formula & space group & system & method & wavenumber of the lowest-lying optical phonon at the Brillouin zone centre (negative if imaginary) [cm⁻¹] \\
\hline
rhombohedral TiNb2Ir4Al & R-3m & - & PBEsol & -36.16 \\
Mn3FeCo4 & P4/mmm & - & rVV10 & 110.0 \\
Hf2TiMoN2 & Amm2 & - & PET-OMat-S (machine-learned potential) & 38.39 \\
tetragonal ZrNi2Si3 & I4/mmm & - & MACE-MPA-0 (machine-learned potential) & 61.79 \\
monoclinic MgZnTiO4 & Cm & - & MACE-MPA-0+D3(BJ) (machine-learned potential) & -177.9 \\
triclinic C8H12N4 & P-1 & at 2 GPa & PET-OMAD-S+D3(BJ) (machine-learned potential) & 89.67 \\
hexagonal Zr3VSb2As2 & P-6m2 & - & SevenNet-0 (machine-learned potential) & 34.23 \\
trigonal NbMoInC & P-3m1 & - & SevenNet-l3i5 (machine-learned potential) & 52.33 \\
orthorhombic MgLuCu2 & Cmcm & - & HSE06 & 52.86 \\
tetragonal SrVNiAs2 & I-4m2 & - & r2SCAN & 91.62 \\
orthorhombic AgCuAl & Imma & - & PET-OMAD-S (machine-learned potential) & 40.68 \\
tetragonal Sc2HfPd & P4/mmm & - & MACE-MPA-0 (machine-learned potential) & 86.90 \\